Simulation summary

orthorhombic Zr2SeS (#40) was studied in GFN1-xTB (tight binding), where its V/N equals 21.2 Å³ per atom.

Within SCAN, Ta2MoO8 (Cmm2) (+4.5% shear strain between [010] and [001]) (remark: doubtful: the cells may differ in a second way, such as a distortion that only some of them made, so their differences needn't come from the stated change) is found to have a hole conductivity effective mass (directional harmonic mean) of 2.260 mₑ and an elastic strain energy of 2.847 meV per atom.

orthorhombic MnCa3N3 (#63) was studied in PBEsol+DMFT (remark: not the ground state), where its long-time d-shell moment in the paramagnet (maximum over sites) equals 1.994 μ_B and its largest instantaneous d-shell magnetic moment equals 2.446 μ_B.

Within HSE06+BSE, rhombohedral InNa3Cl6 (#146) (P = 4 GPa) is found to have a binding energy E_b of the lowest-energy direct exciton of 1.338 eV, an energy of the first bright exciton of 4.355 eV and a BSE refractive index at 589 nm of 1.872.

Within r2SCAN-L, monoclinic Ga4SSe5 (#12) (using the In4SSe5 cell parameters) is found to have a density of states N(E) averaged over approximately E_F ± 0.2 eV of 0.110 states/eV per atom.

Within SCAN+rVV10, V3MnAl2C2 (P3m1) (remark: doubtful: it includes the strain energy of another functional's geometry) is found to have a formation energy from the elements of -0.50 eV/atom.

Within PET-OMat-S (machine-learned potential), orthorhombic Pt7Mn (#65) is found to have a polycrystalline shear modulus in the Voigt-Reuss-Hill approximation of 58.59 GPa, a Hill Young's modulus E_H of 159.5 GPa, a Poisson's ratio from the Hill-averaged bulk and shear moduli of 0.361, an aggregate compressional wave velocity V_P of 3.753 km/s, a transverse elastic wave velocity in the polycrystal of 1.748 km/s and a Debye temperature (elastic) of 235.7 K.

rhombohedral Ag6AsPS6 (#146) (P = 1 GPa) was studied in DFT-r2SCAN, where its hole conductivity effective mass (directional harmonic mean) equals 0.529 mₑ.

Within MS1, monoclinic Cs2N2F (#12) is found to have a V/N of 27.0 Å³ per atom.

Ti4Mo3 (Cm) (+2% biaxial strain in the (010) plane) was studied in HSE12, where its calculated energy band gap equals 0.00 eV.

Ru2Co2Ag (I4mm) was studied in DFT-r2SCAN (remark: doubtful: the run may have ended in a false, metastable or unconverged electronic or spin state), where its bulk modulus B equals 92 GPa.

Within AFQMC, orthorhombic SnSSe (#46) (ordering with Ima2 symmetry, 57% of pairs unlike) is found to have an atomisation energy per atom of 3.365 eV/atom.

alpha-dipotassium ditelluride (P = 0.5 GPa) was studied in DFT-HSE06 (remark: doubtful: differences from other cells or methods may come from unequal k-meshes, smearings or other settings), where its calculated energy band gap equals 0.89 eV.

Within HSE06+D3, rhombohedral GeI3 (#148) is found to have a length of lattice vector a of 7.424 Å, a unit cell dimension c of 23.45 Å, a crystal density of 4.037 g cm⁻³ and an average nearest-neighbor distance ⟨d_NN⟩ of 2.500 Å.

InAlPAs (Pmn21) was studied in DFT-PBEsol, where its V/N equals 24.1 Å³ per atom.

Within MACE-MPA-0 (machine-learned potential), tetragonal PbTiMg2 (#123) (using the Mg2TiHg cell parameters) is found to have a single-crystal elastic constant C44 of 57.92 GPa, a Poisson's ratio from the Hill-averaged bulk and shear moduli of 0.259, an aggregate compressional wave velocity V_P of 4.473 km/s, a transverse elastic wave velocity in the polycrystal of 2.551 km/s and a Debye temperature (elastic) of 312.8 K.